DFT results

We ran HSE on a nearest-neighbor Al_Ga–Ti_Ga pair in monoclinic Ga2O3 (charge 0, spin 1/2, on the Ga site with 6 O at a mean 2.00 Å and the Ga site with 6 O at a mean 2.00 Å, about C1 symmetry, nucleus: Ga with 6 O at 1.93 to 2.08 Å, 3.08 Å from the atom with the most spin) and found that its ⁶⁹Ga quadrupole coupling constant is 7.63 MHz, its EFG asymmetry (V_xx − V_yy)/V_zz is 0.88, its N↑ − N↓ in the atom's Voronoi cell is 0.007 electrons, its atomic s spin population ρ_s (PAW sphere) is 0.006 electrons, its integrated p spin density inside the atomic PAW sphere is 0.002 electrons and its N_d↑ − N_d↓ in the atom's PAW sphere is 0.001 electrons.
When a nearest-neighbor Ca_Ga–Ge_Ga pair in Ga1 N1 (charge +1, spin 1/2, about C1 symmetry, nucleus: Ga with 4 N at 1.92 to 1.96 Å, 1.96 Å from the atom with the most spin, the lower in isotropic coupling's size of 2 such) is calculated with PBEsol on HSE06 geometries, the ⁶⁹Ga quadrupole coupling constant is 13.7 MHz and the N↑ − N↓ in the atom's Voronoi cell is -0.002 electrons.